First-principles data

The Sn_{Si}-Liᵢ associate in alpha-quartz SiO₂ (P3₂21) (charge +1, atom: Li with 4 O at 1.96 to 1.97 Å and 1 Si at 2.57 Å, part of the defect) was studied in r2SCAN ΔSCF (remark: such values missed their lab check, which had only other elements), where its Li 1s BE shift referenced to the Li_i defect with charge +1 equals -0.38 eV, its initial-state component of the Li 1s XPS chemical shift, referenced to the lithium interstitial in the +1 charge state equals -0.33 eV and its core-hole screening contribution to the Li 1s binding-energy shift with respect to the lithium interstitial with charge +1 equals -0.05 eV.
Within PBEsol ΔSCF on r2SCAN geometries, interstitial Li next to interstitial O in diamond cubic Si (Fd-3m) (charge +1, atom: Li with 1 O at 1.87 Å and 7 Si at 2.49 to 2.84 Å, part of the defect) (remark: such values missed their lab check, which had only other elements; one k-point can split like atoms by about 0.3 eV) is found to have a Li 1s BE shift referenced to the Li_i defect with charge +1 of 0.05 eV.
Within HSE06 ΔSCF on r2SCAN geometries, Al on Zn's site next to Li on Zn's site in InGaZnO4 (P2/m) (Ga and Zn ordered in rows, charge 0, atom: Li with 5 O at 1.94 to 2.47 Å, part of the defect) (remark: such values missed their lab check, which had only other elements) is found to have a Li 1s core-level shift with respect to Li_Zn in the -1 charge state of 0.42 eV.